We ran DFT (r2SCAN) on monoclinic La3Cu4Au2 [C2/m] and found that its stiffness coefficient c11 is 98.3 GPa, its stiffness coefficient c12 is 74.8 GPa, its stiffness coefficient c13 is 60.1 GPa, its stiffness coefficient c22 is 119 GPa, its stiffness coefficient c23 is 73.4 GPa and its stiffness coefficient c33 is 98.5 GPa. When Sr2AuIn [P4/mmm] is calculated with DFT (r2SCAN), the stiffness coefficient c11 is 57.7 GPa, the stiffness coefficient c12 is 21.1 GPa, the stiffness coefficient c13 is 29.8 GPa, the stiffness coefficient c33 is 50.1 GPa, the stiffness coefficient c44 is 24.0 GPa and the stiffness coefficient c66 is 22.6 GPa.